Crystal  Space group  System  Method  Theoretical bandgap [eV]
hexagonal Ir3Ta  #194  on the lattice of TaNi3  HSE06 hybrid DFT  0.00
RbB3S5  P1  on the lattice of KB3S5  HISS+SOC  4.03
Ti2CSi  P63/mmc  -  HISS  0.00
cubic HgMgLiSb  #216  -  SCAN+rVV10  0.24
orthorhombic Na2RbH3  #71  -  r2SCAN meta-GGA  3.54
cubic Ni4MnSc  #216  -  HSE03  0.00
triclinic In2K2Si3GeO12  #1  -  HSE06 hybrid DFT  5.16
hexagonal Ni3SbSn2  #191  -  HISS  0.00